rutile CoF2
functional: r2SCAN+U
theoretical density: 4.58 g/cc
energy relative to the most stable decomposition products: -469 meV per atom
measured: density = 4.46 g/cm³ (298 K)

TaTiCrO6 [P42nm, #102]
functional: r2SCAN+U
theoretical density: 6.48 g/cc
energy relative to the most stable decomposition products: -1 meV per atom

ZrCs2F6 [Pnnm, #58]
functional: r2SCAN
net magnetization: 0.0 μB/atom

Al6PtDy2Si4 [R-3m, #166]
functional: PBE
theoretical density: 5.19 g/cc
energy relative to the most stable decomposition products: -1 meV per atom
D(EF): 0.24 per eV per atom

ZnTi2N [P63/mmc, #194], plane: (0 0 1), along: 1 0 0
functional: r2SCAN
(001)[100] ideal shear strength: 6.8 GPa
critical shear strain γc at peak stress: 10 %

Os3As2P4 [Pmn21]
functional: r2SCAN
bulk modulus: 207 GPa

CmRhAl [Pnma, #62]
functional: r2SCAN
max. atomic moment: 6.79 Bohr magnetons
μ0M: 0.00 T
magnitude of the spin polarization at the Fermi level: 0.0 %
energetic preference for ferromagnetism over the lowest-lying alternative ordering: -13 meV per magnetic atom

SnPt5Th [R-3, #148]
functional: PBEsol
net magnetization: 0.0 μB/atom

TiInLiO4 [Imma, #74]
functional: HSE06
calculated energy band gap: 4.2 eV

AlMn2SbO6 [R3, #146]
functional: r2SCAN
volume: 11 Å³/atom

Tl3AlF6 [Fm-3m]
functional: DD-r2SCANH with spin-orbit coupling
DD-r²SCANH Eg(min. direct) − Eg(fundamental): 0.00 eV

Ni2Co3Y [P6/mmm, #191]
functional: r2SCAN
max. atomic moment: 1.88 Bohr magnetons
μ0M: 0.83 T
magnitude of the spin polarization at the Fermi level: 66 %
energetic preference for ferromagnetism over the lowest-lying alternative ordering: 46 meV per magnetic atom